Relaxed structures from a DFT study of interstitial O near the interface of amorphous Al2O3 on amorphous SiO2

They can include metastable forms and reference structures, such as a clean host or a free molecule. Learned potentials proposed many of the starting structures, and made any amorphous part.

A periodic cell (Al52O149Si35), relaxed in r2SCAN:
236
Lattice="11 0 0 0 11 0 0 0 24.3453" pbc="T T T"
Al 5.344 0.969 0.098
Al 2.496 2.881 0.066
Si 7.204 7.42 0.179
O 1.04 1.935 0.337
O 4.2 8.668 0.302
O 4.062 2.132 0.443
Si 8.923 5.148 0.353
Al 6.008 4.822 0.522
O 2.442 10.319 0.558
Al 0.918 0.199 0.752
Al 10.515 2.791 0.83
O 7.668 4.335 1.048
O 6.184 6.536 1.128
O 9.421 1.534 1.153
Al 9.899 7.759 1.194
O 8.156 8.344 1.17
O 9.52 6.047 1.605
Al 2.213 6.292 1.642
O 1.869 8.027 1.598
Al 3.881 9.951 1.602
O 5.138 0.19 1.719
O 2.627 3.681 1.691
O 5.472 4.044 1.984
Al 4.167 2.933 2.106
O 10.882 3.506 2.405
O 3.811 6.198 2.471
O 0.654 10.837 2.498
Al 8.512 1.276 2.561
O 10.549 8.492 2.595
O 1.119 5.543 2.747
Al 5.469 6.82 2.842
O 5.82 8.512 2.819
Al 7.452 9.104 2.761
O 7.505 10.844 2.771
Al 7.107 4.103 2.947
Al 10.283 5.138 2.94
Al 1.288 9.146 2.877
O 7.089 2.271 3.099
Al 1.514 3.722 3.118
Al 5.923 0.867 3.241
O 3.08 9.846 3.164
O 4.403 2.026 3.599
O 8.718 4.418 3.646
O 3.59 6.94 3.756
Al 0.344 0.876 3.894
O 1.659 2.033 3.852
O 6.287 5.606 3.889
O 9.62 1.355 3.951
O 8.387 8.357 4.037
O 10.207 6.226 4.316
Al 10.207 7.961 4.319
O 2.705 4.154 4.402
O 0.984 8.523 4.53
Al 3.844 10.288 4.678
O 5.531 10.84 4.666
Al 3.137 2.377 4.952
Al 2.965 5.76 5.011
Al 9.122 5.176 5.323
Al 9.432 2.354 5.405
O 10.886 3.308 5.424
O 0.249 10.897 5.438
O 2.973 0.556 5.568
Al 6.194 5.919 5.739
Al 7.87 8.198 5.748
O 3.531 8.837 5.657
O 4.398 5.665 5.934
O 7.974 6.373 5.947
O 8.378 3.624 6.024
Al 1.849 8.339 6.014
O 6.08 7.725 6.112
O 7.973 10.027 6.063
Al 6.502 0.02 6.206
O 9.824 8.325 6.167
O 1.976 6.615 6.292
Al 9.689 10.415 6.426
Al 1.591 0.163 6.573
O 6.558 1.65 6.619
O 9.49 1.221 6.736
O 3.508 2.973 6.659
O 10.264 5.479 6.729
Al 4.728 8.522 6.892
Al 10.986 3.944 7.025
O 6.138 4.575 7.032
Al 7.139 3.146 7.152
Al 4.381 4.504 7.33
O 5.621 9.98 7.263
O 1.665 9.541 7.372
Al 9.815 6.916 7.62
O 1.267 1.454 7.703
O 1.552 4.238 7.697
Al 1.852 5.928 8.025
Al 2.515 2.793 8.235
O 10.114 10.472 8.176
Al 10.504 1.309 8.326
O 10.132 3.11 8.37
O 3.586 5.828 8.417
O 0.425 6.978 8.503
O 8.747 8.118 8.518
O 3.987 8.753 8.526
O 8.697 5.693 8.757
O 7.383 3.275 8.966
O 4.294 3.532 8.962
Al 2.426 9.406 9.018
Al 5.706 9.607 9.006
Al 8.934 9.709 9.228
Al 8.989 4.048 9.344
O 7.32 10.384 9.34
Al 7.734 6.998 9.413
O 6.206 7.911 9.631
O 5.053 0.115 9.724
Al 5.851 3.63 9.835
O 1.92 2.742 9.931
O 2.427 10.876 9.978
O 1.734 5.484 10.13
O 10.83 1.041 10.173
Al 3.742 5.336 10.187
Al 0.656 6.92 10.272
O 1.901 8.225 10.315
O 5.618 5.269 10.424
Al 6.668 0.644 10.524
Al 1.576 1.255 10.815
O 9.532 9.872 10.834
O 8.291 1.227 10.939
O 9.79 4.17 10.894
O 5.914 2.401 11.118
Al 4.023 10.843 11.119
Si 9.654 0.419 11.206
Al 1.481 3.972 11.249
O 7.774 6.751 11.15
O 4.006 6.873 11.159
Al 5.864 6.973 11.242
O 10.309 7.283 11.218
Si 2.933 7.999 11.635
O 3.294 4.17 11.675
O 3.689 9.339 11.894
O 5.807 10.927 11.957
O 3.079 0.998 12.073
O 0.933 2.389 12.188
O 7.587 3.991 12.228
Si 9.041 7.09 12.166
Si 9.168 4.303 12.389
Si 6.428 2.975 12.605
O 0.885 4.993 12.565
O 10.195 0.628 12.717
O 1.982 7.4 12.776
O 6.019 7.782 12.802
O 9.242 5.762 13.062
O 8.584 8.284 13.145
Si 10.781 2.022 13.313
O 5.293 3.887 13.318
Si 3.686 4.04 13.275
O 9.723 3.208 13.407
Si 6.088 0.263 13.516
O 6.849 1.712 13.529
Si 1.618 6.001 13.556
Si 3.231 1.12 13.708
Si 7.092 8.436 13.806
O 3.098 2.707 14.005
O 3.046 5.323 14.033
O 6.889 10.035 14.144
O 4.645 0.519 14.198
O 2.121 0.222 14.45
O 0.649 6.411 14.758
O 0.16 1.774 14.855
O 7.091 7.73 15.257
Si 1.049 0.649 15.591
O 0.206 10.397 16.117
Si 10.955 6.532 16.194
O 9.767 5.453 16.434
O 10.322 8.008 16.419
O 1.823 1.306 16.823
Si 6.864 7.846 16.844
O 5.381 7.281 17.157
Si 10.668 9.359 17.233
O 1.113 6.287 17.282
O 7.065 9.423 17.307
O 8.145 1.195 17.605
O 7.778 6.741 17.595
O 1.688 3.742 17.669
Si 8.824 5.527 17.761
O 3.189 8.329 17.841
O 8.176 4.022 17.953
O 9.426 9.98 18.037
Si 1.853 2.217 18.136
Si 7.946 10.594 18.072
Si 1.85 5.241 18.244
O 3.408 5.697 18.238
Si 4.207 7.12 18.22
O 0.714 9.018 18.4
Si 7.999 2.529 18.592
O 3.283 2.015 18.871
Si 2.212 8.999 18.934
O 9.747 6.049 18.994
O 0.73 1.694 19.211
O 6.512 2.292 19.228
O 2.654 10.505 19.213
O 7.276 10.77 19.55
O 1.122 5.231 19.701
O 4.746 7.302 19.756
Si 3.325 0.777 19.919
O 9.044 2.446 19.856
O 4.828 0.413 20.242
Si 6.332 0.957 20.154
Si 10.683 5.736 20.279
O 2.351 8.098 20.274
Si 0.78 1.354 20.816
Si 3.686 7.502 20.975
O 9.764 4.699 21.101
O 2.367 1.177 21.189
Si 9.583 3.13 21.239
O 10.957 0.06 21.3
O 0.002 6.863 21.357
O 0.062 2.566 21.6
O 6.647 1.346 21.657
O 3.391 6.125 21.751
O 4.311 8.571 22.015
O 9.861 8.951 22.187
O 8.558 2.854 22.456
Si 0.031 7.891 22.588
Si 10.097 10.494 22.573
O 8.684 0.242 22.757
Si 7.717 1.523 22.837
O 1.517 8.481 22.816
O 2.511 4.012 23.143
Si 3.395 5.349 23.166
Si 5.075 9.113 23.302
O 5.148 10.686 23.328
O 6.5 8.351 23.449
O 4.923 4.973 23.578
O 8.091 6.254 23.792
O 10.84 10.488 23.994
O 10.622 7.334 24.055
O 6.862 1.731 24.185
O 10.066 4.179 24.204
O 2.715 6.37 24.29
Al 2.383 8.487 24.289

A periodic cell (Al52O149Si35), relaxed in r2SCAN:
236
Lattice="11 0 0 0 11 0 0 0 24.3453" pbc="T T T"
Al 5.349 0.996 0.085
Al 2.497 2.923 0.131
O 1.016 1.97 0.285
Si 7.121 7.436 0.268
Si 8.827 5.143 0.416
O 4.167 8.751 0.355
O 4.106 2.198 0.452
Al 5.853 4.879 0.592
O 2.334 10.323 0.589
Al 0.811 0.246 0.734
Al 10.504 2.807 0.839
O 3.412 5.878 0.912
O 7.545 4.38 1.121
O 9.482 1.486 1.183
O 6.052 6.581 1.198
Al 9.844 7.738 1.219
O 8.097 8.318 1.266
O 9.527 6.017 1.637
O 1.869 7.98 1.626
Al 3.804 10.048 1.593
O 5.114 0.214 1.712
O 2.551 3.487 1.835
O 5.351 4.128 2.09
Al 4.145 2.896 2.179
Al 2.362 6.412 2.227
O 10.885 3.515 2.41
O 0.601 10.857 2.493
Al 8.495 1.266 2.552
O 10.531 8.499 2.59
Al 7.406 9.093 2.839
Al 1.25 9.184 2.849
O 7.48 10.837 2.774
Al 7.076 4.119 2.981
Al 10.276 5.115 2.996
O 1.147 5.49 3.018
Al 5.383 6.798 2.966
O 5.792 8.476 2.977
O 7.06 2.273 3.06
O 3.053 9.86 3.167
Al 5.917 0.852 3.252
Al 1.475 3.64 3.259
O 3.644 6.554 3.447
O 4.405 1.962 3.646
O 8.708 4.374 3.681
Al 0.295 0.837 3.926
O 6.319 5.607 3.946
O 9.581 1.345 3.967
O 1.615 1.966 3.994
O 8.392 8.394 4.092
O 10.127 6.255 4.319
Al 10.196 7.978 4.331
O 2.753 4.05 4.48
O 1.002 8.495 4.491
Al 3.863 10.253 4.683
O 5.547 10.815 4.675
Al 3.027 5.712 4.935
Al 3.16 2.312 5.02
Al 9.401 2.379 5.395
O 10.833 3.386 5.372
Al 9.121 5.173 5.354
O 0.242 10.845 5.446
O 3.007 0.499 5.616
O 3.55 8.787 5.633
Al 6.219 5.917 5.793
Al 7.88 8.202 5.801
O 4.42 5.664 5.922
O 7.992 6.378 6.01
Al 1.863 8.304 5.983
O 8.365 3.636 6.068
O 7.971 10.028 6.116
Al 6.496 0.015 6.224
O 1.994 6.574 6.217
O 6.095 7.718 6.165
O 9.847 8.336 6.185
Al 9.691 10.414 6.439
Al 1.591 0.127 6.579
O 6.567 1.651 6.617
O 9.523 1.235 6.718
O 3.551 2.926 6.719
O 10.288 5.488 6.737
Al 4.721 8.509 6.907
Al 10.99 3.943 7.01
O 6.133 4.579 7.081
Al 7.128 3.143 7.181
Al 4.372 4.51 7.34
O 5.594 9.984 7.267
O 1.672 9.498 7.359
Al 9.822 6.918 7.625
O 1.267 1.438 7.691
O 1.563 4.218 7.676
Al 1.855 5.922 7.953
Al 2.514 2.777 8.25
O 10.109 10.481 8.184
Al 10.51 1.311 8.326
O 10.144 3.112 8.364
O 3.573 5.848 8.395
O 0.452 6.97 8.485
O 8.748 8.118 8.516
O 3.986 8.744 8.538
O 8.712 5.691 8.764
O 7.388 3.266 8.986
O 4.279 3.583 9.011
Al 2.418 9.382 9.02
Al 5.7 9.608 9.009
Al 8.925 9.71 9.228
Al 8.999 4.045 9.346
O 7.313 10.391 9.334
Al 7.734 6.993 9.412
O 6.211 7.915 9.633
O 5.046 0.118 9.727
O 1.921 2.721 9.938
Al 5.859 3.642 9.856
O 2.416 10.856 9.977
O 1.743 5.452 10.138
O 10.826 1.039 10.176
Al 3.74 5.317 10.168
Al 0.675 6.888 10.256
O 1.902 8.206 10.319
O 5.632 5.281 10.426
Al 6.662 0.646 10.527
Al 1.571 1.236 10.823
O 9.525 9.868 10.833
O 8.286 1.222 10.943
O 9.792 4.153 10.899
O 5.912 2.403 11.13
O 7.781 6.748 11.146
Al 4.019 10.829 11.12
Si 9.648 0.414 11.207
O 4.007 6.857 11.155
Al 5.866 6.972 11.242
O 10.32 7.263 11.193
Al 1.494 3.957 11.261
Si 2.936 7.981 11.635
O 3.302 4.155 11.687
O 3.694 9.322 11.889
O 5.806 10.921 11.957
O 3.076 0.98 12.077
O 0.935 2.374 12.196
O 7.59 3.987 12.239
Si 9.056 7.083 12.15
Si 9.173 4.296 12.393
Si 6.43 2.973 12.617
O 0.888 4.975 12.577
O 10.19 0.619 12.718
O 1.989 7.386 12.782
O 6.032 7.781 12.8
O 9.252 5.76 13.055
O 8.605 8.283 13.125
Si 10.779 2.011 13.318
O 5.298 3.885 13.335
Si 3.69 4.032 13.285
O 9.726 3.201 13.414
Si 6.092 0.255 13.515
O 6.849 1.705 13.535
Si 1.618 5.99 13.563
Si 3.236 1.107 13.711
Si 7.116 8.435 13.792
O 3.107 2.692 14.011
O 3.044 5.31 14.048
O 6.906 10.033 14.135
O 4.649 0.502 14.199
O 2.125 0.213 14.456
O 0.641 6.412 14.757
O 0.153 1.756 14.859
O 7.135 7.731 15.245
Si 1.062 0.652 15.6
Si 10.95 6.546 16.192
O 0.244 10.399 16.158
O 9.762 5.468 16.443
O 10.316 8.022 16.42
O 1.843 1.343 16.809
Si 6.872 7.862 16.823
O 5.365 7.331 17.095
O 1.117 6.315 17.275
O 7.074 9.436 17.292
Si 10.671 9.359 17.253
O 8.134 1.205 17.59
O 1.758 3.786 17.646
O 7.75 6.743 17.598
Si 8.815 5.545 17.767
O 3.183 8.396 17.83
O 8.176 4.035 17.963
O 9.43 9.998 18.042
Si 1.887 2.26 18.115
Si 7.947 10.606 18.064
Si 1.865 5.282 18.24
Si 4.216 7.194 18.186
O 3.413 5.774 18.261
O 0.693 8.988 18.435
Si 7.994 2.534 18.583
O 3.314 2.026 18.85
Si 2.199 9.018 18.947
O 9.738 6.088 18.993
O 0.754 1.772 19.194
O 6.507 2.297 19.224
O 2.594 10.537 19.232
O 7.278 10.78 19.544
O 1.109 5.236 19.683
O 4.803 7.414 19.702
O 9.046 2.429 19.838
Si 3.323 0.795 19.906
Si 6.319 0.957 20.14
O 4.822 0.385 20.203
Si 10.673 5.74 20.272
O 2.385 8.108 20.278
Si 0.796 1.402 20.792
Si 3.743 7.506 20.93
O 9.732 4.697 21.064
O 10.98 0.089 21.236
O 2.382 1.234 21.176
Si 9.57 3.129 21.218
O 0.014 6.822 21.388
O 0.058 2.591 21.593
O 3.489 6.036 21.56
O 6.595 1.349 21.654
O 4.314 8.501 22.069
O 9.894 8.961 22.09
O 8.54 2.84 22.423
Si 10.103 10.503 22.487
O 8.676 0.228 22.65
Si 0.009 7.888 22.588
Si 7.71 1.503 22.798
O 1.508 8.438 22.846
Si 3.577 5.282 22.979
O 2.591 4.045 23.183
Si 5.04 9.142 23.337
O 5.066 10.72 23.314
O 5.097 4.928 23.405
O 6.472 8.411 23.54
O 8.014 6.279 23.883
O 10.817 10.511 23.92
O 2.994 6.53 24.006
O 10.536 7.389 24.053
O 6.912 1.662 24.186
O 9.933 4.154 24.229
Al 2.365 8.499 24.32

A periodic cell (Al52O149Si35, charge -1, net moment 1 μB), relaxed in r2SCAN:
236
Lattice="11 0 0 0 11 0 0 0 24.3453" pbc="T T T"
Al 5.34 0.953 0.082
Al 2.478 2.866 0.062
Si 7.23 7.446 0.169
O 1.005 1.928 0.296
O 4.198 8.668 0.269
O 4.05 2.107 0.382
Si 8.876 5.162 0.368
O 2.441 10.316 0.562
Al 0.919 0.196 0.737
Al 5.857 4.934 0.665
Al 10.502 2.794 0.842
O 7.599 4.402 1.055
O 9.411 1.533 1.169
O 6.249 6.61 1.152
Al 9.902 7.775 1.189
O 8.175 8.392 1.157
O 9.535 6.064 1.595
O 1.943 8.066 1.64
Al 3.884 9.916 1.614
O 5.125 0.197 1.713
O 2.605 3.537 1.721
Al 2.345 6.342 1.71
O 5.509 3.874 2.001
O 4.005 5.948 2.007
Al 4.157 2.837 2.094
O 10.89 3.506 2.416
O 0.647 10.854 2.492
Al 8.51 1.254 2.576
O 10.573 8.495 2.587
O 1.168 5.536 2.721
Al 7.407 9.081 2.743
O 5.752 8.543 2.812
O 7.493 10.825 2.768
Al 7.1 4.096 2.948
Al 10.316 5.155 2.916
Al 5.253 6.85 2.892
Al 1.304 9.172 2.881
Al 1.529 3.721 3.127
Al 5.933 0.855 3.245
O 7.12 2.249 3.17
O 3.072 9.905 3.183
O 4.386 1.972 3.62
O 8.725 4.432 3.633
O 3.598 6.992 3.785
Al 0.345 0.876 3.9
O 1.645 2.037 3.907
O 6.243 5.607 3.873
O 9.621 1.336 3.964
O 8.382 8.359 4.016
O 10.23 6.23 4.306
Al 10.21 7.966 4.299
O 2.714 4.154 4.422
O 0.973 8.558 4.534
Al 3.852 10.334 4.684
O 5.549 10.845 4.688
Al 3.01 5.797 4.94
Al 3.135 2.389 4.968
Al 9.124 5.176 5.296
Al 9.416 2.357 5.396
O 10.863 3.316 5.432
O 0.25 10.904 5.454
O 2.984 0.577 5.61
Al 6.184 5.915 5.707
Al 7.864 8.194 5.721
O 3.54 8.895 5.677
O 7.97 6.369 5.926
O 8.362 3.626 6.018
O 4.393 5.671 5.951
Al 1.875 8.352 5.986
O 6.082 7.727 6.104
O 7.978 10.027 6.06
Al 6.512 0.024 6.217
O 9.814 8.319 6.163
O 1.982 6.629 6.255
Al 9.69 10.419 6.419
Al 1.592 0.166 6.584
O 9.479 1.227 6.738
O 6.552 1.644 6.678
O 3.505 2.984 6.691
O 10.254 5.486 6.722
Al 4.739 8.532 6.884
Al 10.966 3.951 7.025
O 6.134 4.584 7.048
Al 7.133 3.156 7.156
Al 4.374 4.522 7.333
O 5.647 9.974 7.279
O 1.661 9.535 7.375
Al 9.814 6.931 7.596
O 1.256 1.456 7.718
O 1.526 4.248 7.712
Al 1.848 5.948 7.943
Al 2.494 2.808 8.237
O 10.106 10.476 8.176
Al 10.491 1.312 8.318
O 10.121 3.112 8.377
O 3.556 5.845 8.42
O 0.43 6.967 8.493
O 8.757 8.117 8.53
O 3.996 8.756 8.53
O 8.695 5.692 8.757
O 7.378 3.279 8.979
O 4.278 3.573 8.997
Al 2.426 9.394 9.011
Al 5.707 9.601 9.012
Al 8.934 9.708 9.228
Al 8.982 4.053 9.346
Al 7.737 6.996 9.413
O 7.32 10.378 9.362
O 6.21 7.907 9.643
O 5.049 0.11 9.732
Al 5.849 3.637 9.843
O 1.921 2.738 9.942
O 2.42 10.86 9.985
O 10.82 1.041 10.176
Al 3.728 5.321 10.178
O 1.732 5.468 10.185
Al 0.664 6.901 10.256
O 1.901 8.214 10.313
O 5.62 5.27 10.44
Al 6.662 0.64 10.53
Al 1.569 1.246 10.807
O 9.535 9.867 10.836
O 9.774 4.165 10.903
O 8.283 1.22 10.959
O 5.912 2.402 11.128
Al 4.012 10.828 11.119
Si 9.649 0.413 11.21
O 7.784 6.747 11.152
O 4.006 6.863 11.161
Al 5.864 6.963 11.243
O 10.327 7.268 11.223
Al 1.489 3.964 11.27
Si 2.929 7.983 11.632
O 3.3 4.154 11.697
O 3.679 9.327 11.904
O 5.801 10.917 11.963
O 3.083 0.992 12.075
O 0.931 2.372 12.193
Si 9.052 7.082 12.163
O 7.578 3.991 12.256
Si 9.162 4.298 12.398
Si 6.423 2.967 12.616
O 0.886 4.95 12.615
O 10.191 0.617 12.724
O 1.983 7.377 12.777
O 6.026 7.768 12.81
O 9.245 5.758 13.069
O 8.594 8.276 13.146
Si 10.777 2.014 13.314
O 5.292 3.87 13.346
Si 3.685 4.028 13.293
O 9.715 3.196 13.411
Si 6.084 0.252 13.519
O 6.844 1.7 13.537
Si 1.623 5.986 13.571
Si 3.229 1.108 13.708
Si 7.101 8.426 13.807
O 3.095 2.692 14.021
O 3.053 5.314 14.057
O 6.89 10.025 14.146
O 4.641 0.505 14.206
O 2.114 0.207 14.442
O 0.659 6.419 14.772
O 0.16 1.771 14.857
O 7.108 7.729 15.265
Si 1.052 0.647 15.587
O 0.203 10.403 16.121
Si 10.959 6.537 16.203
O 9.77 5.46 16.445
O 10.325 8.013 16.424
O 1.842 1.306 16.807
Si 6.872 7.846 16.851
O 5.389 7.272 17.151
Si 10.672 9.363 17.239
O 1.112 6.291 17.295
O 7.07 9.425 17.314
O 8.158 1.196 17.604
O 7.787 6.747 17.609
O 1.686 3.739 17.657
Si 8.836 5.535 17.779
O 3.197 8.317 17.823
O 8.188 4.029 17.959
O 9.43 9.979 18.045
Si 1.86 2.215 18.123
Si 7.952 10.598 18.08
Si 1.849 5.234 18.247
O 3.408 5.683 18.221
Si 4.21 7.106 18.213
O 0.727 9.025 18.395
Si 8.011 2.532 18.595
O 3.291 2.017 18.858
Si 2.229 8.995 18.922
O 9.76 6.061 19.007
O 0.738 1.679 19.187
O 6.519 2.297 19.214
O 2.682 10.501 19.184
O 7.284 10.782 19.554
O 1.121 5.212 19.701
O 4.747 7.277 19.745
Si 3.335 0.775 19.904
O 9.054 2.445 19.854
O 4.839 0.42 20.228
Si 6.339 0.971 20.157
Si 10.692 5.733 20.299
O 2.364 8.091 20.253
Si 0.786 1.36 20.8
Si 3.692 7.49 20.974
O 9.747 4.7 21.098
O 2.372 1.168 21.167
Si 9.597 3.127 21.243
O 10.94 0.087 21.283
O 0.037 6.843 21.381
O 0.099 2.6 21.562
O 6.648 1.384 21.65
O 3.369 6.121 21.744
O 4.343 8.563 21.982
O 9.886 8.95 22.135
O 8.599 2.808 22.463
Si 0.068 7.92 22.581
Si 10.091 10.489 22.555
O 8.657 0.197 22.717
Si 7.722 1.498 22.842
O 1.54 8.553 22.77
O 2.458 4.048 23.183
Si 3.318 5.404 23.201
Si 5.084 9.11 23.286
O 5.152 10.685 23.292
O 6.521 8.373 23.43
O 4.838 5.052 23.655
O 8.154 6.311 23.777
O 10.826 10.501 23.975
O 10.682 7.417 24.066
O 6.881 1.678 24.191
O 10.007 4.171 24.227
O 2.565 6.459 24.233
Al 2.369 8.445 24.279

A periodic cell (Al52O149Si35, net moment 2 μB), relaxed in r2SCAN:
236
Lattice="11 0 0 0 11 0 0 0 24.3453" pbc="T T T"
Al 5.377 1.012 0.023
Al 2.524 2.784 0.123
O 2.827 6.487 0.086
Si 7.181 7.264 0.212
O 0.995 1.902 0.309
Si 8.976 5.096 0.368
O 4.221 8.771 0.389
Al 6.046 4.63 0.546
O 2.356 10.3 0.555
Al 0.854 0.187 0.744
Al 10.502 2.738 0.816
O 7.756 4.268 1.096
O 9.399 1.488 1.182
O 6.204 6.369 1.177
Al 9.875 7.744 1.193
O 8.105 8.245 1.18
O 9.612 6.006 1.597
Al 3.796 10.112 1.577
O 4.998 0.417 1.706
O 1.882 8.024 1.67
O 2.751 3.225 1.823
O 5.618 3.659 1.925
Al 2.464 6.371 1.919
O 4.031 5.477 2.228
O 10.903 3.423 2.404
O 0.651 10.862 2.517
Al 8.503 1.139 2.588
O 10.536 8.508 2.579
O 1.233 5.394 2.733
O 7.416 10.764 2.678
Al 4.141 3.678 2.844
Al 5.333 6.657 2.837
Al 7.382 9.018 2.758
Al 7.197 3.993 2.932
Al 10.371 5.097 2.929
O 5.804 8.327 2.912
Al 1.274 9.169 2.878
Al 1.532 3.564 3.099
O 7.2 2.196 3.244
O 3.075 9.898 3.172
Al 5.831 1.003 3.251
O 8.784 4.402 3.633
O 3.459 6.889 3.596
O 4.516 2.2 3.853
O 6.2 5.4 3.881
Al 0.344 0.829 3.953
O 9.625 1.277 3.97
O 8.396 8.348 4.026
O 1.63 2.016 4.075
O 2.906 4.12 4.267
O 10.277 6.208 4.293
Al 10.198 7.949 4.299
O 0.976 8.518 4.521
O 5.521 10.845 4.627
Al 3.866 10.227 4.696
Al 2.963 5.796 4.939
Al 3.179 2.27 5.071
Al 9.168 5.135 5.3
Al 9.375 2.352 5.364
O 10.78 3.405 5.386
O 0.254 10.844 5.474
O 3.012 0.48 5.645
Al 6.196 5.858 5.712
Al 7.86 8.159 5.726
O 3.531 8.772 5.655
O 7.965 6.323 5.838
O 4.372 5.673 5.902
O 8.32 3.61 6.004
Al 1.837 8.309 6.004
O 7.959 10.005 6.045
O 6.091 7.662 6.149
O 1.934 6.571 6.244
O 9.806 8.289 6.166
Al 6.483 10.998 6.179
Al 9.666 10.411 6.417
Al 1.588 0.12 6.611
O 9.494 1.226 6.704
O 6.532 1.612 6.661
O 3.463 2.989 6.7
O 10.236 5.488 6.745
Al 4.724 8.461 6.902
Al 10.933 3.941 7.028
O 6.094 4.556 7.032
Al 7.101 3.127 7.148
O 5.601 9.945 7.228
Al 4.341 4.532 7.327
O 1.654 9.492 7.382
Al 9.808 6.934 7.623
O 1.244 1.447 7.698
O 1.5 4.227 7.696
Al 1.813 5.92 7.995
O 10.081 10.473 8.167
Al 10.477 1.302 8.317
Al 2.47 2.799 8.258
O 10.09 3.099 8.365
O 3.545 5.854 8.39
O 0.414 6.979 8.502
O 8.732 8.117 8.519
O 3.981 8.743 8.53
O 8.667 5.691 8.75
O 7.351 3.274 8.96
O 4.245 3.58 8.986
Al 2.417 9.382 9.026
Al 5.684 9.613 8.983
Al 8.902 9.71 9.22
Al 8.955 4.047 9.344
O 7.294 10.395 9.315
Al 7.713 6.998 9.412
O 6.192 7.92 9.627
O 5.027 0.122 9.701
Al 5.826 3.641 9.831
O 1.888 2.731 9.942
O 2.403 10.865 9.967
O 1.716 5.466 10.127
O 10.806 1.031 10.166
Al 3.718 5.325 10.167
Al 0.643 6.905 10.275
O 1.883 8.213 10.317
O 5.604 5.281 10.408
Al 6.642 0.652 10.501
Al 1.548 1.238 10.819
O 9.493 9.869 10.829
O 8.267 1.231 10.92
O 9.777 4.166 10.886
O 5.886 2.405 11.107
O 7.757 6.753 11.148
O 3.987 6.864 11.145
Al 4.006 10.842 11.104
Si 9.623 0.416 11.198
Al 5.844 6.977 11.232
O 10.294 7.278 11.219
Al 1.465 3.963 11.26
Si 2.922 7.992 11.629
O 3.279 4.164 11.673
O 3.681 9.333 11.873
O 5.787 10.93 11.935
O 3.054 0.987 12.065
O 0.909 2.376 12.195
O 7.572 3.984 12.206
Si 9.023 7.084 12.167
Si 9.152 4.296 12.382
Si 6.411 2.974 12.592
O 0.873 4.991 12.572
O 10.162 0.62 12.71
O 1.976 7.398 12.774
O 5.994 7.782 12.793
O 9.225 5.752 13.056
O 8.562 8.266 13.158
Si 10.753 2.008 13.316
O 5.284 3.889 13.311
Si 3.676 4.038 13.27
O 9.7 3.199 13.402
Si 6.071 0.261 13.496
O 6.832 1.709 13.512
Si 1.614 6.001 13.557
Si 3.213 1.115 13.7
Si 7.063 8.432 13.804
O 3.088 2.703 13.996
O 3.041 5.321 14.031
O 6.876 10.037 14.122
O 4.629 0.513 14.18
O 2.104 0.224 14.448
O 0.653 6.43 14.756
O 0.125 1.75 14.857
O 7.021 7.741 15.261
Si 1.044 0.653 15.601
Si 10.982 6.543 16.203
O 0.236 10.395 16.161
O 9.802 5.454 16.428
O 10.341 8.014 16.44
O 1.825 1.346 16.806
Si 6.865 7.867 16.857
O 1.158 6.303 17.273
O 5.402 7.312 17.259
O 7.093 9.445 17.297
Si 10.686 9.355 17.271
O 8.174 1.207 17.593
O 7.806 6.756 17.56
O 1.717 3.769 17.681
Si 8.845 5.543 17.743
O 8.19 4.042 17.934
O 3.209 8.346 17.927
Si 1.865 2.239 18.131
O 9.444 9.988 18.065
Si 7.968 10.612 18.074
Si 1.876 5.266 18.261
O 3.433 5.717 18.299
Si 4.227 7.142 18.318
O 0.716 8.993 18.446
Si 8.011 2.547 18.57
O 3.299 2.015 18.852
O 9.767 6.087 18.966
Si 2.207 9.006 19.003
O 0.74 1.719 19.203
O 6.514 2.306 19.184
O 2.62 10.524 19.262
O 7.284 10.797 19.544
O 1.128 5.264 19.707
O 9.05 2.475 19.837
Si 3.326 0.799 19.926
O 4.737 7.316 19.866
Si 6.327 0.983 20.127
O 4.832 0.417 20.226
Si 10.686 5.781 20.265
O 2.345 8.118 20.351
Si 0.794 1.412 20.818
O 9.745 4.752 21.071
Si 3.672 7.534 21.081
O 2.378 1.242 21.185
Si 9.591 3.182 21.208
O 10.969 0.133 21.34
O 10.998 6.907 21.342
O 6.627 1.416 21.623
O 0.079 2.646 21.566
O 3.393 6.165 21.886
O 4.253 8.644 22.113
O 9.864 9.001 22.126
O 8.564 2.908 22.421
Si 0.006 7.927 22.582
Si 10.063 10.534 22.562
O 8.66 0.304 22.733
Si 7.701 1.594 22.795
O 1.496 8.474 22.88
Si 3.423 5.404 23.317
O 2.44 4.131 23.397
O 6.427 8.092 23.44
Si 5.141 9.068 23.377
O 5.54 10.582 23.43
O 4.931 4.902 23.635
O 8.109 6.149 23.805
O 10.534 7.367 24.02
O 10.743 10.473 24.018
O 3.89 1.83 24.056
O 6.849 1.887 24.136
O 10.104 4.127 24.193
Al 2.407 8.408 24.339
